First-principles data

## NiPdFe (space group P-6m2)
AM05 results
remark: doubtful: it includes the strain energy of another functional's geometry
formation energy per atom: 0.03 eV per atom

## GaMoTi4 (space group P4/mcc)
vdW-DF-cx results
remark: doubtful: it includes the strain energy of another functional's geometry
formation energy per atom: -0.06 eV per atom

## SrZnO2 (space group P4/mmm)
optB88-vdW results
formation energy per atom: -2.31 eV per atom

## PoCl2 (space group P4/mmm), optimization started from an orthorhombic Pmmm cell
RPA@r²SCAN results
formation energy per atom: -0.21 eV per atom

## SnZn2Au (space group P4/mmm)
RPA@r²SCAN results
remark: doubtful: it includes the strain energy of another functional's geometry
formation energy per atom: 0.01 eV per atom

## WHf4Se6Te4 (space group P3m1)
DFT (LDA) results
remark: doubtful: it includes the strain energy of another functional's geometry
formation energy per atom: -0.88 eV per atom

## In3Se4 (space group R-3m)
r²SCAN+D3(BJ) results
formation energy per atom: -0.66 eV per atom

## Rh3CaSi2 (space group P6/mmm)
MS1 results
formation energy per atom: -0.87 eV per atom

## Cu2Rh3 (space group R-3m)
MACE-MPA-0 (machine-learned potential) results
formation energy per atom: 0.04 eV per atom

## Be2CaNa2F8 (space group R-3m)
DFT (r2SCAN) results
formation energy per atom: -3.55 eV per atom

## CuGeP2 (space group I-42d)
SevenNet-l3i5 (machine-learned potential) results
formation energy per atom: -0.07 eV per atom

## PbPtBa (space group P213)
DFT-PBEsol results
formation energy per atom: -0.60 eV per atom

## Si2SO3 (space group C2), C2 ordered phase, 38% dissimilar pairs
hybrid DFT (HSE06) results
formation energy per atom: -2.36 eV per atom

## Pt2Re2Se5Te3 (space group P3m1)
DFT (LDA) results
remark: doubtful: it includes the strain energy of another functional's geometry
formation energy per atom: -0.03 eV per atom

## VNb6TaC4 (space group P3m1)
r²SCAN+SOC results
remark: doubtful: it includes the strain energy of another functional's geometry
formation energy per atom: -0.61 eV per atom

## Ag4TeSe2 (space group P1)
hybrid DFT (HSE06) results
remark: doubtful: it includes the strain energy of another functional's geometry
formation energy per atom: -0.08 eV per atom

## platinum(IV) selenide (space group P63/mmc)
rev-vdW-DF2 results
formation energy per atom: 0.01 eV per atom

## MnSe (space group Cmcm)
DFT-PBEsol results
remark: not the ground state; doubtful: it relaxed to a cell whose proportions differ from the given one's by over 8%
formation energy per atom: -0.29 eV per atom
measured: MnSe (Fm-3m): formation enthalpy -37 kcal/mol (298 K)

## ZnGaFe (space group Pmmm)
MACE-MPA-0 (machine-learned potential) results
formation energy per atom: -0.08 eV per atom

## Ta3MoN2 (space group P3m1)
AM05 results
formation energy per atom: -0.70 eV per atom

## ordered Sn0.0625Ge0.875Si0.0625 (space group P3m1)
SCAN results
remark: doubtful: it includes the strain energy of another functional's geometry
formation energy per atom: 0.04 eV per atom

## VHf3Te8 (space group R-3m)
DFT (LDA) results
remark: doubtful: it includes the strain energy of another functional's geometry
formation energy per atom: -0.63 eV per atom

## BaGe3Te4 (space group Pm)
DFT-PBEsol results
formation energy per atom: -0.45 eV per atom

## W3NbS4Se4 (space group Imm2)
r²SCAN+D3(BJ) results
formation energy per atom: -0.88 eV per atom

## In4B3As7 (space group R3m)
PET-OMAD-S (machine-learned potential) results
formation energy per atom: 0.23 eV per atom

## CuSrTeO6 (space group P-31c)
DFT (r2SCAN) results
formation energy per atom: -1.45 eV per atom

## Pd6TiY (space group Pmm2)
DFT (r2SCAN) results
formation energy per atom: -0.70 eV per atom

## NiK2Cl5 (space group I4mm)
DFT (r2SCAN) results
formation energy per atom: -1.52 eV per atom

## Ba3Au2Hg2Sb4 (space group P-3m1)
DFT-PBEsol results
formation energy per atom: -0.71 eV per atom

## Cs2AlH5 (space group P4/mmm)
RPA@r²SCAN results
formation energy per atom: -0.33 eV per atom

## NiPt2Lu (space group P4/mmm)
DFT-PBEsol results
formation energy per atom: -0.82 eV per atom

## Sb2Al5P4As3 (space group R3m)
PET-MAD-S 1.6 (machine-learned potential) results
formation energy per atom: -0.32 eV per atom